Computed values

When ordered Ta₀.₅Nb₀.₅As₀.₅P₀.₅ [Cc] is calculated with hybrid DFT (HSE06), the computed electronic gap between occupied and empty levels is 0.000 eV.
We ran rVV10 on a scandium-on-tungsten substitution (ScW) (site 3 of 3) in ordered W₀.₇₅Mo₀.₂₅S₀.₅Te₁.₅ [Pmm2] (1 out of 6) and found that its computed electronic gap between occupied and empty levels is 0.000 eV.
We ran DFT (PBEsol) on a zinc-on-gallium substitution (ZnGa) in ordered Ga₀.₂Al₀.₈As₀.₄Sb₀.₆ [R3m] (with 25% zinc) (remark: doubtful: the moment doesn't fit the electron count, so bands are partly filled on this k-mesh) and found that its computed electronic gap between occupied and empty levels is 0.000 eV.
When a neutral lithium interstitial (Liᵢ) in haydeeite (MgH₆Cu₃O₆Cl₂) (periodic cell with 36 atoms) is calculated with hybrid DFT (HSE06), the computed electronic gap between occupied and empty levels is 0.000 eV, the total magnetic moment per cell is 5 Bohr magnetons and the highest spin magnetic moment among all atomic sites is 0.759 Bohr magnetons.
When a neutral barium vacancy (VBa) (site 2 of 2) in NiRu₂Ba₃O₉ [P3̄m1] (periodic cell with 30 atoms) is calculated with PBEsol0 (remark: not the ground state; doubtful: the moment doesn't fit the electron count, so bands are partly filled on this k-mesh), the computed electronic gap between occupied and empty levels is 0.000 eV, the total magnetic moment per cell is 1.5 Bohr magnetons and the highest spin magnetic moment among all atomic sites is 1.764 Bohr magnetons.
We ran DSH on a sulfur-on-chlorine substitution (SCl) in LiH₂OCl [Pmma] (1 out of 8) and found that its computed electronic gap between occupied and empty levels is 4.540 eV, its total magnetic moment per cell is 1 Bohr magnetons and its highest spin magnetic moment among all atomic sites is 0.556 Bohr magnetons.
When a sulfur-on-chlorine substitution (SCl) in NbRbCl₆ [R3̄m] (1 out of 24) is calculated with hybrid DFT (HSE06), the computed electronic gap between occupied and empty levels is 1.435 eV, the total magnetic moment per cell is 1 Bohr magnetons and the highest spin magnetic moment among all atomic sites is 0.597 Bohr magnetons.
When a neutral arsenic antisite on the aluminum site (AsAl) (site 3 of 6) in Al₆GaPAs₆ [R3m] (periodic cell with 42 atoms) is calculated with hybrid DFT (HSE06), the computed electronic gap between occupied and empty levels is 0.704 eV.
We ran r2SCAN+rVV10 on a niobium-on-scandium substitution (NbSc) in rock-salt scandium(III) nitride [Fm3̄m] (1 out of 16) and found that its computed electronic gap between occupied and empty levels is 0.000 eV.
We ran hybrid DFT (HSE06) on a neutral germanium vacancy (VGe) (next to 1 Ge, 2 Si and 1 Sn) in ordered Sn₀.₀₆₂₅Ge₀.₁₂₅Si₀.₈₁₂₅ [Cm] (periodic cell with 32 atoms) and found that its computed electronic gap between occupied and empty levels is 0.000 eV.
We ran DFT-LDA on a neutral lead antisite on the sulfur site (PbS) (site 1 of 3) in ordered PbS₀.₈₇₅Se₀.₁₂₅ [Cmmm] (periodic cell with 32 atoms) and found that its computed electronic gap between occupied and empty levels is 0.000 eV.
When Ag2CdGeSe2Te2 [Fmm2] is calculated with optB88-vdW, the computed electronic gap between occupied and empty levels is 0.020 eV.